DFT results

* Hf₃TaVSi₃N (P3̄1m): r2SCAN (remark: the magnetic order is undecided) maximum magnetic moment on an individual atom 0.22 Bohr magnetons, net magnetization 0.02 T, absolute value of the spin polarization at EF 4 %, energy of the lowest non-ferromagnetic order relative to the ferromagnetic state 0.4 meV per magnetic atom